Calculations on the oxidative addition IrH(CO)₃(g) + SiH₂Cl₂(g) → IrH(SiH₂Cl)Cl(CO)₃(g) with ωB97X-D3(BJ) yield a Hirshfeld charge on the Ir in the first reactant of -0.10 e, a Si-Cl distance (reacting bond in the second reactant) of 2.04 Å, a Si-Cl Mayer bond order (reacting bond in the second reactant) of 1.18 and a Hirshfeld charge on the Si in the second reactant of 0.35 e.